Computed values

- Y3AlO6 (R-3, rhombohedral), at 9 GPa: DFT (r2SCAN) ΔH relative to R3 -59.54 meV atom⁻¹